DFT results

Task: estimate the PBEsol result for hexagonal Zr4Al3C6 [P6_3/mmc] (-3% uniaxial strain along [0001]).
Answer: mean density of states in a window of roughly ±0.4 eV centred on E_F 0.095 states/eV per atom, strain energy 12.30 meV/atom and stress along the uniaxial loading direction (positive for tension) -10.72 GPa